Simulation summary

[DFT (PBEsol)] Ba5Pd4S2 (Immm): incompressibility = 41 GPa